Calculated properties

- α-cristobalite SiO2(101) with 4.9 Cl per nm², etch step (*O)3SiCl + HF(g) + H2O(g) → (*O)2SiClF + *OH + H2O(g) (HF breaking the Si-O back bond, with H2O as the proton's relay), 1.63 nm² cell: HSE06-D3(BJ)//r²SCAN+rVV10 with a CCSD(T) cluster correction (remark: not checked against measurements) total binding energy of the two coadsorbed reactants relative to the free molecules and surface (negative if bound) -0.65 eV, overall reaction energy (isolated reactants to isolated products) 0.66 eV